r2SCAN+rVV10 shifted to the HSE06 gap run on tetragonal Rb2TaSCl5 (I4mm, #107) finished: refractive index at 589 nm (across c) = 1.92, refractive index at 589 nm (along c) = 2.13